Simulation summary

crystal & space group & theory & energy of formation [eV per atom] \\
\hline
CaO$_3$Pd & R$\bar{3}$, No. 148 & r2SCAN meta-GGA & -1.62 \\
sulvanite-type copper vanadium selenide & - & r2SCAN meta-GGA & -0.58 \\
YAu3Al & P21/m & r2SCAN meta-GGA & -0.72 \\
C$_{12}$H$_{12}$NO$_2$P & P2$_1$, No. 4 & r2SCAN+rVV10 & -0.15 \\
Ag$_2$Ga$_3$ & C2/c, No. 15 & r2SCAN meta-GGA & 0.08 \\
NbI2Cl5 & I4mm & r2SCAN+rVV10 & -1.08 \\
Br$_8$GePbSn$_2$ & P2/m, No. 10 & r2SCAN+rVV10 & -0.77 \\
CaFeO$_6$SnSr & F$\bar{4}$3m, No. 216 & r2SCAN+U & -2.29 \\